| formula | space group | system | method | remark | result | measured |
|---|---|---|---|---|---|---|
| cubic ScGe | No. 225 | - | PBE | - | average volume per atom 21 Å³/atom | - |
| monoclinic HfTi2NiSi4 | No. 6 | - | PBEsol | - | E_form -0.6 eV atom⁻¹ | - |
| trigonal Nb2Sn2S3Se5 | No. 156 | - | optB86b-vdW | doubtful: it includes the strain energy of another functional's geometry | E_form -0.5 eV atom⁻¹ | - |
| monoclinic In3AlSb2As2 | No. 5 | +0.8% biaxial strain in the (100) plane | MACE-MPA-0+D3(BJ) (machine-learned potential) | - | elastic strain energy 0.615 meV atom⁻¹; mean in-plane stress (negative in compression) 0.408 GPa | - |
| monoclinic HfZr2TaSe8 | No. 12 | - | rev-vdW-DF2 | - | E_form -1.2 eV atom⁻¹ | - |
| VS2 | - | sheet | PBEsol | doubtful | electronic density of states near the Fermi level (within about 0.2 eV) 0.751 states/eV per atom; maximum atom-resolved spin moment 0.113 μ_B | - |
| monoclinic Ir3Co5Si8 | No. 8 | - | PBEsol | - | magnetic moment per atom 0.0 μB/atom | - |
| orthorhombic Cd3Se2Te | No. 36 | - | r2SCAN | - | min. optical phonon freq. at Γ (imag. as negative) 31.82 cm-1 | - |
| orthorhombic TiTaSiGe | No. 47 | +1% uniaxial strain along [100] | PBE | - | average volume per atom 16 Å³/atom | - |
| tetragonal CaAl2HfO6 | No. 121 | - | SevenNet-l3i5 (machine-learned potential) | - | average volume per atom 10 Å³/atom | - |
| Ge3Si3N8 | Pm | +0.75% biaxial strain in the (100) plane | PBE | - | elastic strain energy 1.500 meV atom⁻¹; mean in-plane stress (negative in compression) 2.836 GPa | - |
| tetragonal WSe3 | No. 129 | - | rev-vdW-DF2 | doubtful | electronic density of states near the Fermi level (within about 0.2 eV) 0.318 states/eV per atom | - |
| hexagonal WN | No. 186 | started as wurtzite | PBEsol | - | E_form -0.2 eV atom⁻¹ | WN (phase not stated): formation enthalpy = -24 kJ/mol |
| Pb3Zn2S3Se2 | R3m | - | LDA | doubtful: it includes the strain energy of another functional's geometry | E_form -0.5 eV atom⁻¹ | - |
| trigonal Nb3CP2 | No. 164 | - | LDA | - | electronic density of states near the Fermi level (within about 0.4 eV) 0.672 states/eV per atom | - |
| SnGeO4 | Cmmm | on the lattice of TiGeO4 | MACE-MPA-0 (machine-learned potential) | without LO-TO splitting | top zone-centre optical mode 837 cm-1 | - |